DFT results

Calculations on Co₆Mn₃Ge₂As (I4/mmm, no. 139) with r²SCAN yield a largest atom-resolved magnetic moment of 3.29 μ_B, a saturation magnetization of 1.34 T, an absolute value of the spin polarization at EF of 97 % and a FM stabilisation energy against the most favourable competing order of 132 meV per magnetic atom.

With r2SCAN+rVV10, we obtain for CoKS₂ (C2/c, no. 15) a largest atom-resolved magnetic moment of 2.36 μ_B, a saturation magnetization of 0.13 T and a FM stabilisation energy against the most favourable competing order of -123 meV per magnetic atom.

Calculations on MnCaO₂ (R-3m, no. 166) with r²SCAN yield a largest atom-resolved magnetic moment of 4.24 μ_B, a saturation magnetization of 0.00 T and a FM stabilisation energy against the most favourable competing order of -20 meV per magnetic atom.

Calculations on OsK₂Cl₄F₂ (I4/mmm, no. 139) with r2SCAN+rVV10 yield a largest atom-resolved magnetic moment of 0.94 μ_B, a saturation magnetization of 0.00 T and a FM stabilisation energy against the most favourable competing order of -6 meV per magnetic atom.